Computed values

SnIr2TeS2 (P21) by r2SCAN+rVV10 => magnetic moment 0.0 μB per atom
orthorhombic GaBeSiN$_{3}$ (C222, #21) by r²SCAN => magnetic moment 0.0 μB per atom